Simulation summary

## gaseous Ru(CH2CHCHCH2)(PhEt), 10 Pa in 100 Pa of N2, PhEt: ethylbenzene
unimolecular rate theory on ωB97M-V//PBE0-D3(BJ) results
remark: this method missed its lab check on main-group rates; unsure, as CCSD(T) disagrees
common logarithm of the upper bound to the total one-step unimolecular thermal decomposition rate in s⁻¹ at 100 °C: -22.2
common logarithm of the upper bound to the total one-step unimolecular thermal decomposition rate in s⁻¹ at 200 °C: -13.3
common logarithm of the upper bound to the total one-step unimolecular thermal decomposition rate in s⁻¹ at 300 °C: -7.5
common logarithm of the upper bound to the total one-step unimolecular thermal decomposition rate in s⁻¹ at 400 °C: -3.5
temperature at which the upper bound on the total single-step unimolecular decomposition rate constant reaches 0.01 s⁻¹: 445 °C

## a-SiO₂ with an OH site density of 4.1 sites/nm², methanesulfonic acid adsorbed, 1.45 nm² periodic slab, gas held at 10 Pa
transition-state theory on r2SCAN+rVV10 results
remark: not checked against measurements; one patch of a glass that a learned potential made; the slab has a lower form
log₁₀ of the equilibrium fractional surface coverage of the undissociated molecule at 250 °C, reactions excluded: -2.7